Calculated properties

RPBE gives diffusion of the Al vacancy along the Σ5 (310)[001] symmetric tilt grain boundary in CsCl-type RhAl (remark: not checked against measurements) a segregation energy relative to the same defect in bulk RhAl (negative = favourable) of -0.15 eV.